Simulation summary

Compound & Space group & System & Theory & ¹³C Fermi contact term a [MHz] & Dipolar ¹³C hyperfine coupling constant T (A∥ = a_iso + 2T) [MHz] & Voronoi atomic spin population ρ [electrons] \\
\hline
diamond (carbon) & - & substitutional chromium, charge 0, spin 1, about Td symmetry, nucleus: C with 4 C at 1.54 to 1.56 Å, 2.96 Å from the atom with the most spin, mean of 12 alike & DD-PBE0 on HSE06 geometries & -0.71 & 0.80 & -0.001 \\
4H-silicon carbide & P6_3mc & complex formed by chlorine incorporated on the carbon sublattice and vanadium incorporated on the silicon sublattice, 4H polytype, charge 0, spin 1, on the quasi-cubic site of C and the quasi-cubic site of Si, about Cs symmetry, nucleus: C with 4 Si at 1.87 to 1.89 Å, 4.04 Å from the atom with the most spin, mean of 4 alike & PBEsol on HSE06 geometries & 4.57 & 0.53 & 0.008 \\